DFT results

HISS+SOC gives the (0 1 0) ordered GaP₀.₇₅Sb₀.₂₅ surface (Cm) (thickness t = 5.9 Å) a calculated smallest direct gap of 1.226 eV.
DFT (PBEsol) gives a neutral Sn-on-Ge antisite (next to 3 Ge and 1 Sn) in Sn2Ge3 (I41) (30-atom cell, Sn-rich) an E_f of 0.11 eV.
DFT (PBEsol) predicts that V₂CoNi₂Si₄ (P3m1) has an electronic DOS in a window of about ±0.2 eV centered on the Fermi energy of 0.585 states/eV per atom, a spin polarisation in the vicinity of the Fermi level of 53.24 %, a G_VRH of 66.90 GPa, a Hill Young's modulus EH of 178.4 GPa, an elastic constant C11 of 257.6 GPa and an elastic constant C12 of 145.2 GPa.
r2SCAN meta-GGA predicts that the (0 0 1) CaCo₄As₂ surface (P4₂/mnm) (thickness t = 9.0 Å) has a vacuum work function of 4.02 eV.